formula  case  functional  d_min(P_ads-La_surf) [Å]  largest Δr(P–H) upon adsorption [Å]
PH3 adsorbed on bare hexagonal La2O3(0001)  coverage 0.83 per nm², intact  r²SCAN+rVV10  3.25  -0.005